Within PBEsol, a neutral vacancy on the Ca sublattice in Ca₂SnGe₂ in P4/mbm, No. 127 (30-atom supercell, referenced to the pure elements) is found to have a formation energy of 2.97 eV.
A neutral Si-on-Ti antisite (8-fold site) in hexagonal pentatitanium trisilicide (32-atom simulation cell, Si-rich chemical potentials) was studied in PBEsol, where its formation energy equals 0.10 eV.
Within r2SCAN+rVV10, a neutral vacancy on the Sb sublattice in ordered GaSb₀.₂₅As₀.₇₅ in P3m1, No. 156 (32-atom supercell, referenced to the pure elements) (remark: doubtful: it includes the strain energy of another functional's geometry) is found to have a formation energy of 2.56 eV.
Within PBE+D3(BJ), a neutral vacancy on the Ge sublattice in germanium(IV) sulfide in P4₂/nmc, No. 137 (24-atom simulation cell, S-rich chemical potentials) is found to have a formation energy of 1.71 eV.
A neutral Ge-on-Pd antisite in PdNiGeSi in P2₁/m, No. 11 (32-atom supercell, referenced to the pure elements) was studied in PBE (remark: doubtful: it includes the strain energy of another functional's geometry), where its formation energy equals 2.65 eV.
A neutral As-on-P antisite (site 3 of 3) in ordered TaMoAs₀.₅P₁.₅ in Cm, No. 8 (24-atom supercell, referenced to the pure elements) was studied in r2SCAN, where its formation energy equals 0.78 eV.
A neutral Cu interstitial defect in rocksalt tin monotelluride (32-atom simulation cell, Sn-rich chemical potentials) was studied in r2SCAN, where its formation energy equals 1.43 eV.
Within PET-MAD-S 1.6 (machine-learned potential), a neutral vacancy on the Ti sublattice (site 2 of 2) in ordered Hf₀.₂₅Ti₀.₇₅N in R-3m, No. 166 (32-atom supercell, referenced to the pure elements) is found to have a formation energy of 2.99 eV.
Within PBE+D3(BJ), a neutral Ge-on-Si antisite (site 2 of 2) in GeSi₂N₄ in Cc, No. 9 (28-atom supercell, referenced to the pure elements) (remark: doubtful: it includes the strain energy of another functional's geometry) is found to have a formation energy of 2.29 eV.
A neutral vacancy on the Ga sublattice in zincblende gallium(III) nitride (32-atom simulation cell, N-rich chemical potentials) was studied in r2SCAN, where its formation energy equals 6.10 eV.
Within r2SCAN, a neutral As-on-Al antisite (site 2 of 2) in Al₂AsPO₈ in P222, No. 16 (24-atom supercell, referenced to the pure elements) (remark: doubtful: it includes the strain energy of another functional's geometry) is found to have a formation energy of 6.79 eV.
A neutral Mo vacancy (site 2 of 2) in TiMoN2 in P3m1 (32-atom cell, from the pure elements) was studied in PET-OMat-S (machine-learned potential), where its formation energy equals 1.37 eV.
Within PBE, a neutral N interstitial defect in TiMoAl₆ in C2/m, No. 12 (24-atom supercell, referenced to the pure elements) (remark: doubtful: it includes the strain energy of another functional's geometry) is found to have a formation energy of 0.09 eV.
A neutral Si vacancy (6-fold site) in Ge3Si3N8 in Imm2 (28-atom cell, from the pure elements) was studied in r2SCAN (remark: doubtful: it includes the strain energy of another functional's geometry), where its formation energy equals 8.68 eV.
A neutral Al-on-Mg antisite in MgGaAlO₄ in Imma, No. 74 (28-atom supercell, referenced to the pure elements) was studied in LAK (remark: doubtful: it includes the strain energy of another functional's geometry), where its formation energy equals 2.66 eV.
Within PBE+D3(BJ), a neutral Te vacancy (site 1 of 3) in NbSeTe in Cm (27-atom cell, from the pure elements) is found to have a formation energy of 2.42 eV.